Simulation summary

monoclinic hafnia (P2_1/c), Cu–Lu defect pair (Cu(i)–Lu(Hf)), charge -2, atom: Lu with 7 O at 2.20 to 2.33 Å and 1 Cu at 2.60 Å, part of the defect by r²SCAN ΔSCF (remark: such values missed their lab check, which had only other elements) -> core-level Lu 4d binding-energy shift (relative to Lu on Hf's site at charge -1) -0.10 eV, initial-state part of the Lu 4d shift (relative to Lu on Hf's site at charge -1) 0.09 eV, final-state (screening) part of the Lu 4d shift (relative to Lu on Hf's site at charge -1) -0.19 eV